Computed values

With SevenNet-0 (machine-learned potential), we obtain for MgBeO2 [P3m1, trigonal] a lowest optical phonon frequency at Γ (imaginary shown as negative) of 210.2 cm^-1.
With PBE, we obtain for a 2D sheet of TaWS4 (strained +3.6% along both in-plane axes) a density of states within about 0.2 eV of the Fermi energy of 0.365 states/eV per atom, an E_strain of 38.07 meV atom⁻¹ and a mean in-plane 2D stress (positive = tensile) of 5.098 N/m.